DFT results

| Formula | Space group | Case | Theory | Remark | Result |
|---|---|---|---|---|---|
| potassium ytterbium oxide (KYbO<sub>2</sub>) | R-3m, No. 166 | - | r2SCAN | - | electron effective mass m* 0.64 m_e |
| strontium iridium phosphide (SrIr<sub>2</sub>P<sub>2</sub>) | I4/mmm, No. 139 | +1.5% uniaxial strain parallel to [110] | HSE06 | - | calculated bandgap 0.0 eV |
| GeSiO4 | P-421m | -1.6% biaxial strain in the (100) plane | HSE06@PBE | - | calculated minimum direct band gap 5.316 eV |
| KRhSe2 | R-3m | -1% uniaxial strain along [0001] | HSE06 | - | calculated minimum direct band gap 1.946 eV; elastic strain energy 0.472 meV/atom; uniaxial stress σ (positive in tension) -0.620 GPa |
| Mo<sub>4</sub>Co<sub>2</sub>CuNi intermetallic | Pmm2, No. 25 | - | r2SCAN | - | cell parameter a 2.621 Å; b lattice parameter 4.253 Å; length of lattice vector c 18.52 Å; calculated density 10.04 g/cm3; mean nearest-neighbour distance 2.584 Å |
| Ag<sub>2</sub>HgSiS<sub>3</sub>Te | Cm, No. 8 | (010)-plane biaxial strain: +2% | PBEsol | - | elastic strain energy 5.191 meV/atom; mean in-plane normal stress in the tension-positive convention 1.792 GPa |
| C<sub>10</sub>H<sub>10</sub>Au<sub>2</sub>Cl<sub>2</sub>N<sub>2</sub>Se<sub>2</sub> | P-1, No. 2 | - | HSE06+D3 | - | cell volume per atom 14 Å3/atom |
| zirconium tin platinum selenide (ZrSnPt<sub>2</sub>Se<sub>8</sub>) | P1, No. 1 | +2% biaxial strain in (001), no Poisson relaxation | r²SCAN+rVV10 | - | mean nearest-neighbour distance 2.562 Å; shortest Zr nearest-neighbour distance 2.608 Å; longest Zr bond length in the first coordination shell 2.804 Å |
| ordered MgSnP<sub>0.5</sub>As<sub>1.5</sub> | Pm, No. 6 | - | HSE06 | - | calculated bandgap 0.4 eV |
| SrCF | C2/m, No. 12 | (001)-plane biaxial strain: -4.5% | HSEsol | doubtful | harmonic mean of the directional hole effective masses 5.074 m_e |
| gadolinium yttrium arsenide (GdYAs<sub>2</sub>) | R-3m, No. 166 | - | PET-OMat-S (machine-learned potential) | - | cell volume per atom 25 Å3/atom |
| Fe<sub>3</sub>CoNi<sub>12</sub> intermetallic | P4/mmm, No. 123 | - | PBEsol | - | bulk modulus 229 GPa |
| cadmium aluminum oxide (CdAl<sub>2</sub>O<sub>4</sub>) | Imma, No. 74 | (001)-plane biaxial strain: +3% | r2SCAN | - | calculated bandgap 2.6 eV |
| zirconium zinc antimonide (Zr<sub>6</sub>ZnSb<sub>2</sub>) | P-62m, No. 189 | - | r2SCAN | - | cell volume per atom 22 Å3/atom |
| ordered In<sub>0.25</sub>Ga<sub>0.5</sub>Al<sub>0.25</sub>As | Pm, No. 6 | -0.75% uniaxial strain parallel to [100] | r2SCAN | - | cell volume per atom 24 Å3/atom |
| Li2ScRuO6 | Fm-3m, No. 225 | - | MS0 | - | calculated bandgap 0.0 eV |